Computed values

DFT-r2SCAN gives a GaInAg$_{2}$Te$_{4}$(100) slab [I$\bar{4}$2m] (12.5 Å thick) an electron affinity of 4.06 eV.
HSE12 predicts that the (100) surface of Ag2CdGeS4 [I-42m] (11.2 Å film) has an electron affinity of 4.78 eV.
DFT-HSE06 predicts that the (110) surface of wolframite-type MgMoO4 [P2/c] (10.9 Å film) has an electron affinity of 4.46 eV.
sX-LDA gives a sheet of AsP5 [Cm] (2 layers) (remark: doubtful) an electron affinity of 4.34 eV.
AM05 gives a Zn$_{2}$Hg$_{2}$CdTe$_{5}$(100) slab [C2] (20.0 Å thick) an electron affinity of 4.43 eV.
HISS+SOC gives a PtTe(101) slab [P4$_{2}$/mmc] (10.2 Å thick) an electron affinity of 4.68 eV.
BLYP predicts that an InLaOSe$_{2}$(100) slab [P4/nmm] (8.2 Å thick) has an electron affinity of 2.71 eV.
rev-vdW-DF2 predicts that a 2D slab of Re$_{2}$SeTe$_{3}$ [P$\bar{1}$] (1 monolayer) has an electron affinity of 3.78 eV.
r2SCAN+D4 predicts that a rutile MgF$_{2}$(110) slab (13.1 Å thick) has an electron affinity of 2.41 eV.
DFT-HSE06 gives a 2D slab of AsP an electron affinity of 3.79 eV.
rVV10 predicts that a 2D slab of ThNAt [P4/nmm] (2L) has an electron affinity of 3.17 eV.
HLE17 predicts that a SnCu$_{2}$S$_{2}$Se(110) slab [Cmc2$_{1}$] (11.6 Å thick) has an electron affinity of 6.04 eV.